Experimentally, SiO2 (phase not stated) has a mean surface energy of 0.287 J/m² (surface free energy in vacuo). With PBE+D3(BJ), we obtain for the (110) face of orthorhombic tridymite (silica) (C2221) (13.2 Å thick film) (remark: doubtful: it includes the strain energy of another functional's geometry) a surface energy of 1.85 J m-2. Calculations on the (11-20) face of gray antimony (Sb) (8.7 Å thick film) with revPBE+D3(BJ) (remark: doubtful: it includes the strain energy of another functional's geometry) yield a surface energy of 0.80 J m-2. With DFT (PBE), we obtain for the (11-20) face of ZnHgCdS3 (P3m1) (8.2 Å thick film) a surface energy of 0.23 J m-2. Calculations on the (001) face of ZnMg2 (C2/m) (21.3 Å thick film) with DFT (LDA) (remark: doubtful: it includes the strain energy of another functional's geometry) yield a surface energy of 0.95 J m-2. Calculations on the (010) face of NbTa2CN2 (Amm2) (4.6 Å thick film) with DFT (LDA) (remark: doubtful: it includes the strain energy of another functional's geometry) yield a surface energy of 3.83 J m-2. With CHGNet 0.3.0 (machine-learned potential), we obtain for the (110) face of L10 FeNi (5.3 Å thick film) a surface energy of 1.50 J m-2. With DFT (PBE), we obtain for the (001) face of hafnia (Pbca) (15.3 Å thick film) a surface energy of 1.58 J m-2. With r2SCAN+D3(BJ)-ATM, we obtain for the (110) face of ordered Sc0.5Al0.5N (P4/mmm) (19.3 Å thick film) a surface energy of 1.32 J m-2. With SevenNet-0+D3(BJ) (machine-learned potential), we obtain for the (11-20) face of AlInScN3 (P3m1) (6.2 Å thick film) a surface energy of 2.00 J m-2. Calculations on the (11-20) surface of δ-WN (P-6m2) (5.7 Å film) with DFT (r2SCAN) (remark: doubtful: it includes the strain energy of another functional's geometry) yield a surface energy of 1.88 J m-2. With PET-OMAD-S (machine-learned potential), we obtain for the (10-10) surface of TaV2Nb3N6 (P-62m) (8.7 Å film) a surface energy of 2.77 J m-2. With PET-OMat-S (machine-learned potential), we obtain for the (010) face of ordered PbS0.8Se0.2 (C2/m) (8.6 Å thick film) a surface energy of 0.24 J m-2. With DFT (PBE), we obtain for the (110) surface of InAl2N3 (Cmc21) (14.7 Å film) a surface energy of 1.78 J m-2. Calculations on the (111) face of Rb2SbCl6 (Fm-3m) (5.8 Å thick film) with optB88-vdW (remark: doubtful: it includes the strain energy of another functional's geometry) yield a surface energy of 0.18 J m-2. With PBE+D3(BJ), we obtain for the (11-20) face of ordered Ga0.2Al0.8As (R3m) (6.1 Å thick film) (remark: doubtful: it includes the strain energy of another functional's geometry) a surface energy of 0.97 J m-2. With PET-OMat-S (machine-learned potential), we obtain for the (11-20) face of ZnCrTe2 (R-3m) (7.9 Å thick film) (remark: not the ground state) a surface energy of 0.40 J m-2.